{"compound": "C on Si's site near the interface of nitrided SiO2 on the polar faces of 4H-SiC", "system": "1.1 Å into the 4H-SiC from interface 2, the C face, (000-1), of 4H-SiC against nitrided SiO2, at a site bonded to 2 C + 2 N", "method": "HSE06", "remark": "one site in one model; includes a wider rearrangement of the stack; its rebonding leaves an atom further out short of a bond; this method missed its lab check", "transition level above valence band of 4H-SiC (+1/0) [eV]": 1.19, "transition level below conduction band of 4H-SiC (+1/0) [eV]": 1.94, "transition level above valence band of amorphous SiO2 (+1/0) [eV]": 3.47, "transition level below conduction band of amorphous SiO2 (+1/0) [eV]": 4.00}